First-principles data

Task: estimate the TPSS result for VTl3Se2S2 in Fmm2 (remark: doubtful: it includes the strain energy of another functional's geometry).
Answer: E_mix (ref. Tl3VSe4 and Tl3VS4, both I-43m) -0.758 meV per atom